Computed values

[r2SCAN with HSE06's shift] Ta2O5-ZrO2-La2O3-SiO2 glass (24.8 mol% SiO2, 21.4 mol% Ta2O5 and 16.6 mol% La2O3, balance ZrO2) (remark: a learned potential made the glass): calculated Tauc gap energy E_T = 5.10 eV, refractive index n at λ = 633 nm = 2.008
[r2SCAN with HSE06's shift] amorphous Ge23As20In6S51 (remark: a learned potential made the glass; this method failed a lab check: Tauc gap, between like materials): calculated Tauc gap energy E_T = 1.52 eV
[a learned potential] amorphous Si95Al5 oxynitride with 31% N: mass density = 2.566 g/cm3, number density = 77.07 atoms/nm³, coordination number averaged over all cations = 4.001
[r2SCAN+rVV10] C69H13Si11O7 glass (2.649 g/cm3) (remark: a learned potential made the glass): Young's modulus of elasticity = 298 GPa, mean coordination number = 3.38, mean bond length ⟨d⟩ = 1.583 angstrom, energy of formation = 0.100 eV atom⁻¹, P = 7.7 GPa